Calculations on Sn-substituted β-Ga₂O₃ (C2/m, Sn on Ga sites, Sn/(Sn+Ga) = 4.17 at.%, 1.6×10²¹ cm⁻³) (ordered neutral dopants, site CN = 6 (O neighbors), undoped-host lattice (r2SCAN), site sym. m, w/o SOC) with DFT (r2SCAN) (remark: the same calculation in HSE06 missed its lab check) yield a computed shift in band-gap energy when the undoped host is given as many electrons, balanced by a uniform positive background charge of -0.020 eV, an optical gap widening in a charged cell of the undoped host with as many extra electrons and a uniform positive background of 1.356 eV, an optical effective mass for the same electron doping modelled by a uniform neutralising background instead of dopants of 0.483 mₑ and an unscreened ωp of the jellium-compensated pristine host at equal electron concentration of 2.13 eV.
Calculations on Ni substituting for Rh at the Σ3 (111)[11̄0] symmetric tilt grain boundary in RhAl with the CsCl structure (solute concentration at the boundary of 1 atom/0.61 nm²) with DFT (r2SCAN) (remark: not checked against measurements) yield a lowest segregation energy, referenced to a substitutional site in bulk RhAl (negative values favour segregation) of -0.20 eV.
With rev-vdW-DF2//r2SCAN+rVV10, we obtain for the reaction acetone → C3H5O* + H* (by C-H scission) on clean Mo(110) (A = 1.12 nm² per cell) (remark: r2SCAN+rVV10 missed its lab check on barriers) an apparent barrier (transition state vs. separated reactants) of -1.49 eV.
With r2SCAN+rVV10, we obtain for the reaction [C2H4S]H* + RuO4 → [C2H4S]ORuO2(OH)* at a full inhibitor layer of ethanethiol (bound by EtSH → C2H5S* + ½ H2; 6.1 per nm²) on clean Cu(111) (A = 1.48 nm² per cell) a reacting H···O separation at the transition state of 1.07 Å, a reacting C···O separation at the transition state of 2.88 Å and a reacting C···H separation at the transition state of 1.55 Å.
With HSE06 ΔSCF on r2SCAN+rVV10 geometries, we obtain for a C atom (in C9H24HfN3; bonded to 2 H, N and C; one of 3 alike) of the adsorbed product of the step Hf(NEtMe)4 → Hf(NEtMe)3* + NEtMe* on bare Si(100) p(2×2) surface with tilted dimers (coverage 0.85 × 10¹⁴ cm⁻²) (remark: not checked against measurements; the product may have lower forms) a C 1s binding energy shift relative to C bonded to 2 H, N and C in gas-phase Hf(NEtMe)4 of 0.14 eV.
Calculations on CHNH₂* → NH₂* + CH* on Co/Si-terminated CoSi₂(110) with rev-vdW-DF2 yield a d(C–N) at the transition state for the bond being cleaved of 2.21 Å, a magnitude of the imaginary frequency at the transition state in the rigid-slab approximation of 281 cm-1, a net Bader charge of the adsorbate at the transition state of -1.40 e and a ZPVE correction to the forward barrier height of -0.12 eV.
With r2SCAN+rVV10, we obtain for Ge(100)-(2×1) with one SH and one H on each dimer (SH all on the same side of the row) and adsorbed HF (molecularly adsorbed at 0.78 per nm²) a deformation energy of the substrate of 0.05 eV, an adsorbate strain energy (distortion/interaction analysis) of 0.05 eV, an adsorbate-surface interaction energy relative to the deformed fragments of -0.65 eV, a nonlocal correlation contribution to the adsorption energy (dispersion) of -0.10 eV, an adsorption-induced change in zero-point energy of 0.06 eV and a highest harmonic ν̃ of the adsorbate of 3172 cm-1.
Calculations on S substituting for Ti at the (131) twin boundary in C54 TiSi2 (2.74 solute atoms per nm², with a the shortest axis and c the longest) with PBEsol + Landauer transport (remark: the same calculation in r2SCAN missed its lab check on pure metals' clean boundaries; the solute changed the boundary's structure; may not be converged) yield a change in specific resistance relative to the clean grain boundary of 0.16 fΩ m², a specific resistance of 2.08 fΩ m², an electron reflection coefficient R (mean) of 56.4 % and an areal Landauer conductance of 0.2713 ×10¹⁵ S/m².
Calculations on the Sn_Ir defect 0.6 Å beneath the Si-terminated (011) surface of IrSi (lattice constants ordered b < a < c, tin displaced from the site upon relaxation) with rev-vdW-DF2 (remark: this method missed its lab check on pure metals; metastable, as the impurity lies lower away from the site; reference state: a whole plane shifted sideways, so it may depend on the slab's size; reference state: metastable, as a structure with a displaced host atom lies lower) yield a segregation energy E_seg with respect to the same type of site at a depth of 3.5 Å (negative if this site is favoured) of -1.90 eV.
Calculations on the Si-N pair (Si_Hf–Nᵢ) in monoclinic HfO₂ (charge +1, C1 symmetry, local vibrational mode: the 3rd highest of 4, mainly a stretch of O-Si) with RPBE at r2SCAN's lattice (remark: its lab check passed, but had no case like this) yield an ω_harm of 870 cm-1.
With DFT (r2SCAN), we obtain for a Zn atom (bonded to 5 O; 2.84 Å from the defect) at interstitial H (charge -1; as H on metal; nearest metals Zn at 1.6 Å, Ga at 2.0 Å, Zn at 2.2 Å, Zn at 2.8 Å and Ga at 2.9 Å) in amorphous InGaZnO4 (cooled at 3 K/ps) (remark: not checked against measurements; a learned potential made the glass; usually not the lowest form at this charge; without the cell's charged background, about 0.2 eV higher per unit of positive charge; with the core hole its sign may differ) a ΔEB(Zn 1s, initial state) with respect to the pristine-film Zn average of 0.04 eV and an initial-state zinc 1s core-electron binding energy minus that of the same atom without the defect of 0.10 eV.
With optB88-vdW//rev-vdW-DF2, we obtain for Al(CH₃CH(CH₂)CH₃)Br₂* → Al(CH₃CH(CH₂)CH₃)Br* + Br* on the Al-terminated Al₃Ti(110) surface (remark: this method puts whole depositions too far uphill) a ΔE of reaction with adsorbates at infinite separation of 0.14 eV.
Calculations on an isolated neutral Te–Os atom pair (lowest-energy electronic solution found, head-on encounter, energy as ECM) with scalar-relativistic Hartree-Fock (remark: not checked against measurements) yield a turning-point distance for a collision energy of 300 eV of 1.015 Å, a turning-point distance for a collision energy of 1000 eV of 0.758 Å and a turning-point distance for a collision energy of 3000 eV of 0.558 Å.
Calculations on an In atom (bonded to 5 O at 2.08 to 2.23 Å) in amorphous In-Ga-Zn-O (In:Ga:Zn = 4:1:1) (melt-quench model no. 1, without defects) with HSE06 on r2SCAN geometries (remark: such values missed their lab check, which had only other elements; a learned potential made the glass) yield a ¹¹⁵In NMR quadrupolar coupling parameter C_Q of 278 MHz.
Calculations on Ti₃B₄ in Immm, no. 71 (monocrystalline with (100) top facet, current flow along [010], zero surface specularity) with r2SCAN + a Boltzmann size-effect model (remark: not checked against measurements; its bulk resistivity comes from a calculation that missed its lab check) yield a square-wire resistivity at 295 K and 5 nm linewidth of 60.4 μΩ cm, a square-wire resistivity at 295 K and 10 nm linewidth of 38.5 μΩ cm and a square-wire resistivity at 295 K and 20 nm linewidth of 27.2 μΩ cm.
With DFT (r2SCAN), we obtain for a free-standing 0.92 nm thick (100) film of ZrN in Fm-3m (4 atomic layers, 300 K, current along [011]) (remark: not checked against measurements) a conductance per unit width in the ballistic limit of 12.5 G₀/nm, a Sharvin conductance per unit area of 1.06 ×10¹⁵ S/m², a ballistic conductance per area normalized to the bulk value of 0.936 and a CRTA conductivity divided by the bulk value at identical τ of 0.767.
Calculations on N on C's site next to P on C's site in 4H-SiC in P63mc (4H polytype, charge +1, spin 1/2, on the hexagonal site of C and the hexagonal site of C, about C1 symmetry, nucleus: P with 4 Si at 2.15 to 2.20 Å, part of the defect, 2.2 Å from the atom with the most spin) with r2SCAN on HSE06 geometries (remark: sensitive to the k-mesh) yield a Voronoi spin population of the atom of 0.015 electrons.
With ωB97M-V//ωB97X-D3(BJ), we obtain for the gas-phase dissociative ionization e⁻ + ScH(NHMe)2 → Sc(NHMe)2⁺ + H + 2 e⁻ (remark: not checked against measurements) a thermochemical threshold at 0 K of 8.69 eV.
With DFT (r2SCAN), we obtain for a Si dangling bond (backed by two Si and one Ge, a centre of the Pb family) near the interface of SiO₂ on biaxially strained Si₀.₅Ge₀.₅(001) (in-plane lattice constant of Si) (0.9 Å into the Si0.5Ge0.5 from interface 1, total charge 0, reaction: Si• + H2 → Si-H + H) (remark: one path at one site in one model; the released atom ends up bonded, not free; the reactants have a lower arrangement; the same calculation in HSE06 missed its lab check) an energy change from the isolated neutral dangling bond and gaseous H₂ to the initial state of 0.13 eV.
Calculations on the fragmentation of an isolated RuI₂(CO)₂ molecule into RuI₂(CO)⁻ and CO upon electron attachment with PBE0-D3(BJ)//ωB97X-D3(BJ) (remark: not checked against measurements) yield a thermochemical threshold at 0 K of -1.28 eV.
Calculations on AlCl₃ on the clean SrO-terminated tetragonal SrTiO₃(001) surface (molecularly adsorbed at 0.83 per nm²) with HSE06-D3//r2SCAN+rVV10 (remark: not checked against measurements; the real surface's reconstruction is left out; counts from the monomer, though the vapour can be largely dimers) yield an Ead (negative values indicate attraction to the surface) of -4.82 eV.
Calculations on the reaction SiH3CH3(g) → SiH2CH3* + H* (dissociative adsorption; SiH2CH3 goes to the As atom and H to the Si atom) at the two atoms of one dimer (bare Si and bare As) on 2×1-reconstructed clean Si(001) (A = 2.36 nm² per surface cell) with r2SCAN+rVV10 yield a Si–As distance for the bond formed in the reaction, in the product of 2.38 Å and a H–Si distance for the bond formed in the reaction, in the product of 1.49 Å.
Calculations on a C atom (bonded to O and Ru; one of 2 alike) of intact adsorbed RuCpEt(CO)2 on amorphous Al₂O₃ surface at a coverage of 7.2 OH per nm² (coverage 0.90 × 10¹⁴ cm⁻²) with HSE06 ΔSCF on r2SCAN+rVV10 geometries (remark: its lab check passed, but had no case like this; one small patch, and a learned potential made the glass; the surface is metastable, as it has a lower form) yield a C 1s binding energy (referenced to the vacuum level of the adsorbate-free surface, calibrated to one measured line) of 293.08 eV.
Calculations on substitutional P on the Ni sublattice at the Σ7 (321)/[1̄11] STGB in CsCl-type NiAl (solute concentration at the boundary of 1 atom/0.92 nm²) with DFT (PBEsol) (remark: not checked against measurements) yield a lowest segregation energy, referenced to a substitutional site in bulk NiAl (negative values favour segregation) of -1.49 eV.
Calculations on a 3-layer stack of MoSi2N4 in AbBcBbA BcCaCcB CaAbAaC stacking (sites lettered from the bottom, anions in capitals) with r2SCAN+rVV10 yield an interlayer spacing between layers 1 and 2 from the bottom (nearest atomic planes) of 2.994 Å and an interlayer spacing between layers 2 and 3 from the bottom (nearest atomic planes) of 2.993 Å.
Calculations on anatase TiO₂ co-doped with 2 Y substituting for Ti and 2 interstitial Li per 8 formula units (minimum-energy configuration among those examined, no residual stress, sp. gr. P1̄, anatase parent-cell axes (a ≤ b), monodomain at constant strain and 0 K) with DFT (PBEsol) (remark: the same calculation in r2SCAN+rVV10 missed its lab check; the anatase cell is partly reconstructed) yield an a-axis relative permittivity between −1 and +1 MV/cm of 43.1, a change in a-axis polarization from 0 to 1 MV/cm of 3.72 μC/cm² and an energy storage density (ESD) for a field of 1 MV/cm parallel to a of 1.85 J/cm³.
Calculations on t-Hf₀.₅Zr₀.₅O₂:Lu (P42/nmc) with 6.25% Lu on the cation sublattice and 1.56% charge-compensating V_O on the O sublattice (Hf₁₅Zr₁₅Lu₂O₆₃ SQS supercell, one configuration, matched to the polar phase's (001) plane at +2% biaxial strain, own lowest-energy orientation) with r2SCAN+rVV10 (remark: this method missed its lab check; the tetragonal cell is distorted, and is tetragonal only on average) yield a mean static k value at fixed strain of 17.4, a strain-clamped static relative permittivity normal to the film, fourfold axis perpendicular to the film normal of 19.1, a minimum principal value of the static relative permittivity tensor at fixed strain of 13.9, an ε2^S (static, ε1^S ≤ ε2^S ≤ ε3^S, principal values) of 18.7 and a highest principal static k value at fixed strain of 19.7.
Calculations on fragmentation of a free RuF molecule into the Ru⁻ anion and atomic fluorine upon electron capture with ωB97M-V//ωB97X-D3(BJ) (remark: not checked against measurements; unsure, as CCSD(T) disagrees; includes a large, rough spin-orbit shift; an atom's spin-orbit lowering may be too small) yield a thermochemical threshold at 0 K of 3.61 eV.
With ωB97M-V/SMD//B3LYP-D4, we obtain for the aqueous cleavage of the Sn-O bond of Sn(OH)3-OZn(OH)(H2O)2 (a cluster model of an oxide of In, Ga, Zn or Sn, such as IGZO or ITO) by H2O2 (keeping its O-O bond) (3 further explicit waters, etchant at 1 mol/L, a path on which the metal first binds the new group) (remark: this method missed its lab check; another path, with a much lower barrier, may be taken instead; the metal has fewer neighbors than in many solids, so may react far more easily than its film; the metal may hold too few waters; ωB97M-V's barriers on metals are below measured ones; forms with a further bridge, which can be much lower, were left out) a Gibbs free energy of activation ΔG‡ at 25 °C for the greatest climb from the reactants or any previously reached minimum of 61.7 kJ/mol and a log₁₀(k_TST/s⁻¹) per bond (25 °C, [etchant] = 1 M) of 2.0.
With hybrid DFT (HSE06), we obtain for Pd₅InSe in P4/mmm, no. 123 (r2SCAN-relaxed structure) a specific Sharvin conductance, (001) plane of 0.291 ×10¹⁵ S/m², a specific Sharvin conductance, (100) plane of 0.308 ×10¹⁵ S/m², a specific Sharvin conductance, (110) plane of 0.350 ×10¹⁵ S/m², a specific Sharvin conductance, (101) plane of 0.332 ×10¹⁵ S/m² and a specific Sharvin conductance, (111) plane of 0.360 ×10¹⁵ S/m².
Calculations on a Si atom (bonded to 2 H and 2 Si) of gaseous trisilane (Si3H8) (one molecule in free space) with r2SCAN on r2SCAN+rVV10 geometries yield a ground-state Bader charge of Si of 1.38 e and a Si Bader charge (core-hole state, incl. hole charge) of -0.01 e.
Calculations on CH₃CHC_ad → CH₂CHC_ad + H_ad on Al-terminated γ-TiAl (110) with harmonic transition-state theory on RPBE//rev-vdW-DF2 yield a log10 of the forward rate constant in s⁻¹ at 200 °C of 1.1, a log10 of the forward rate constant in s⁻¹ at 300 °C of 3.2, a log10 of the forward rate constant in s⁻¹ at 400 °C of 4.6 and a log10(k_rev/s⁻¹) at 300 °C, per site at unit coverages of 3.4.